Calculated properties

formula, symmetry, system, theory, result
Mo, Im-3m, "F-O pair (F off-centre on a vacant Mo site and interstitial O), 108-site supercell, 2.58 Å apart, sharing no host neighbours, F beside 4 Mo, O beside 5 Mo", r²SCAN, nearest O–Mo separation 1.94 angstrom
trimolybdenum silicide (Mo3Si), Pm-3n, "interstitial O (O_i) diffusion, rate-limiting transition state for 3D diffusion, O with 4 Mo and 1 Si neighbors", r²SCAN, nearest O–Mo separation 1.93 angstrom; nearest O–Si separation 2.12 angstrom; distance between the O atom and the closest Mo site of the perfect lattice 1.58 angstrom; oxygen hopping distance 1.43 angstrom